Simulation summary

Calculations on NaKRb$_{2}$Cs$_{8}$As$_{4}$ (Imm2) with r2SCAN meta-GGA (remark: doubtful: it includes the strain energy of another functional's geometry) yield an enthalpy of mixing ΔH$_{mix}$ from the P-6m2 end members Cs$_{4}$RbKAs$_{2}$ and Cs$_{4}$RbNaAs$_{2}$ of -0.791 meV atom⁻¹.